DFT results

1. amorphous SiO2 of low density, one HF molecule, at one cell's bottleneck, in a ring of 11 Si and 11 O atoms, centred 2.4 Å from the nearest atom of the undisturbed glass, closest contact H to O 1.67 Å: r2SCAN+rVV10 (remark: the glass is a bond-switching model; one of the path's saddles is unconfirmed, so the barrier may be too low) site-to-site jump distance across the barrier 4.2 angstrom, maximum displacement of any glass atom between the initial and final states of the hop 0.1 angstrom, migration energy Em for that individual jump from its shallower side, computed with coarser settings 0.19 eV, diffusion barrier of that individual hop from its more stable site, with coarser settings 0.24 eV